Task: estimate the GGA-PBEsol result for the band of the antisymmetric Si-Cl stretch of Cl bonded to Si (one mode per cell) at the reacting site before the step O-SiHCl2* + H2O → O-SiHCl(OH)* + HCl (earlier: SiHCl3 binds at O-H and loses Cl as HCl) on SiO2 (amorphous, surface OH: 4.1 nm⁻²) (slab model with a cell area of 1.5 nm²) (remark: such values missed their lab check in r2SCAN+rVV10; one small patch, and a learned potential made the glass; less sure, as it couples to atoms that were held).
Answer: harmonic frequency 569 cm^-1

Task: estimate the GGA-PBEsol result for the band of the wag of CH2 bonded to C and N (2 modes per cell) at the reacting site after the step N-H* + Hf(NEtMe)4 → N-Hf(NEtMe)3* + HNEtMe on saturated AlN(10-10) with one Al–NH2 bond per topmost Al and one N–H bond per topmost N (slab model with a cell area of 0.9 nm²) (remark: the product may have lower forms).
Answer: intensity-weighted mean harmonic frequency 1298 cm^-1

Q: What does HSE06 at r²SCAN's lattice give for a complex of Zr replacing Al and H in an interstitial position (Zr_{Al}–H_{i}) in corundum (Al2O3) (charge -2, C3 symmetry, local vibrational mode: the highest of 2, an asymmetric Al-H-Zr stretch) (remark: rough, as the stretch pulls hard on its neighbours)?
A: The harmonic vibrational frequency is 2397 cm^-1.

Q: What does RPBE at r²SCAN's lattice give for C replacing O (CO) in c-In2O3 (charge +2, C1 symmetry, local vibrational mode: the highest of 3, mainly a stretch of O-C) (remark: its lab check passed, but had no case like this)?
A: The harmonic vibrational frequency is 1404 cm^-1.